With HSE06, we obtain for defect complex of an oxygen vacancy and an added fluorine atom near the a-ZrO$_{2}$/a-SiO$_{2}$ heterointerface (0.3 Å into the amorphous ZrO2 from interface 1) (remark: one site in one model; the glass itself may hold the carrier; this method missed its lab check) a transition level above valence band of amorphous ZrO2 (+1/0) of 4.63 eV and a transition level above valence band of amorphous ZrO2 (0/-1) of 4.79 eV. Calculations on an O vacancy near the interface of amorphous ZrO2 on amorphous Al2O3 (2.0 Å into the amorphous ZrO2 from interface 1, at a site bonded to 3 Zr) with HSE06 (remark: one site in one model; a metastable level; the glass itself may hold the carrier; a nearby site is lower; a lower state of another sort isn't counted; this method missed its lab check) yield a transition level above valence band of amorphous ZrO2 (+1/0) of 4.21 eV, a transition level below conduction band of amorphous ZrO2 (+1/0) of 0.86 eV, a transition level above valence band of amorphous Al2O3 (+1/0) of 4.25 eV and a transition level below conduction band of amorphous Al2O3 (+1/0) of 1.19 eV.